Computed values

- SnPbK2Sb2 [P3m1]: DFT (PBEsol) (remark: doubtful: the gap is so narrow that the bands may be inverted) hole effective mass (harmonic mean over directions) 0.259 m_0
- Mo3WTe8 [Imm2]: optB88-vdW hole effective mass (harmonic mean over directions) 1.387 m_0
- Mg2HfZrN4 [P2/m]: DFT-LDA hole effective mass (harmonic mean over directions) 0.471 m_0
- PtZr2S6 [P-3m1]: LAK hole effective mass (harmonic mean over directions) 1.158 m_0
- ZnSrBaP2 [Cmc21]: mBEEF hole effective mass (harmonic mean over directions) 0.418 m_0
- Mg6Se5S [P-62m]: HLE16 hole effective mass (harmonic mean over directions) 0.597 m_0
- GaSc7N8 [I4/mmm]: r2SCAN meta-GGA hole effective mass (harmonic mean over directions) 0.366 m_0
- Ag2YLaSr2Se6 [Cm]: r2SCAN meta-GGA hole effective mass (harmonic mean over directions) 0.430 m_0, G_VRH 24.74 GPa, modulus of elasticity (Hill average) 63.90 GPa, Poisson's ratio from the Hill-averaged bulk and shear moduli 0.292, polycrystalline longitudinal elastic wave velocity v_l 3.888 km s⁻¹
- BaCaLi2P2 [P-3m1]: r²SCAN-L hole effective mass (harmonic mean over directions) 0.291 m_0
- BiLaO2Te [I4mm]: DFT-LDA hole effective mass (harmonic mean over directions) 0.572 m_0
- La2Al2Se3S [Cm]: r2SCAN meta-GGA hole effective mass (harmonic mean over directions) 0.295 m_0, maximum zone-centre vibrational frequency of the computational cell 338.5 1/cm, E_mix (ref. LaAlSe2 and LaAlS2, both Pm) 14.15 meV/atom
- Cd3ZnSb8 [P1]: r2SCAN meta-GGA hole effective mass (harmonic mean over directions) 0.384 m_0, maximum zone-centre vibrational frequency of the computational cell 190.9 1/cm, E_mix (ref. ZnSb2 and CdSb2, both Pna21) 5.536 meV/atom
- KNO3 [R3m]: DFT-LDA hole effective mass (harmonic mean over directions) 2.830 m_0
- SnZn3Se2Te2 [Amm2]: r2SCAN meta-GGA hole effective mass (harmonic mean over directions) 0.472 m_0
- BiSbSTeSe [Cm]: rVV10 (remark: doubtful: the gap is so narrow that the bands may be inverted) hole effective mass (harmonic mean over directions) 0.170 m_0
- LuScO2BrCl [Pmm2]: r²SCAN+D3(BJ) (remark: doubtful) hole effective mass (harmonic mean over directions) 1.013 m_0
- Sc2O2IBr [C2/m]: N12 (remark: doubtful) hole effective mass (harmonic mean over directions) 0.814 m_0
- HfZr2S3Se3 [P3m1]: GLLB-SC hole effective mass (harmonic mean over directions) 0.370 m_0
- Pb4CdTe5 [I4/mmm]: DFT (PBEsol) (remark: doubtful: the gap is so narrow that the bands may be inverted) hole effective mass (harmonic mean over directions) 0.145 m_0
- ZrMnAg2Se4 [Fmm2]: HSE06 hybrid DFT (remark: doubtful) hole effective mass (harmonic mean over directions) 1.482 m_0
- ThAgLiRb2O4 [Cm]: r²SCAN+D3(BJ) (remark: doubtful) hole effective mass (harmonic mean over directions) 3.014 m_0
- ScSeO3Cl [P21/m]: r2SCAN meta-GGA (remark: doubtful) hole effective mass (harmonic mean over directions) 2.040 m_0
- NbScSr2O6 [Fm-3m]: DFT-LDA (remark: doubtful) hole effective mass (harmonic mean over directions) 1.282 m_0
- GaPO2S2 [P1]: r2SCAN meta-GGA hole effective mass (harmonic mean over directions) 1.233 m_0
- Ga2AlPSb2 [Imm2]: LAK hole effective mass (harmonic mean over directions) 0.176 m_0
- Mg4RbP3 [P4/mmm]: DFT (PBEsol) hole effective mass (harmonic mean over directions) 0.846 m_0, G_VRH 16.43 GPa, modulus of elasticity (Hill average) 41.80 GPa, elastic stiffness constant C11 91.65 GPa, elastic stiffness constant C12 14.82 GPa
- CdLi2SiSeSTe2 [Cm]: r2SCAN meta-GGA (remark: doubtful) hole effective mass (harmonic mean over directions) 0.676 m_0
- AlGaN2 [P3m1], at 3 gigapascals: DFT-LDA hole effective mass (harmonic mean over directions) 0.769 m_0
- SrCaPb2O6 [Pmc21]: DFT (PBEsol) (remark: doubtful) hole effective mass (harmonic mean over directions) 1.116 m_0
- AlInSi2O7 [C2]: DFT (PBEsol) (remark: doubtful) hole effective mass (harmonic mean over directions) 1.565 m_0
- NiSrTeO6 [P312]: MGGAC hole effective mass (harmonic mean over directions) 3.761 m_0
- Ga3In3S3Te2Se [P31m]: rVV10 hole effective mass (harmonic mean over directions) 0.295 m_0, G_VRH 14.07 GPa, modulus of elasticity (Hill average) 36.19 GPa, maximum zone-centre vibrational frequency of the computational cell 255.7 1/cm, E_mix (ref. InGaSSe and InGaSTe, both P3m1) 0.051 meV/atom, Poisson's ratio from the Hill-averaged bulk and shear moduli 0.286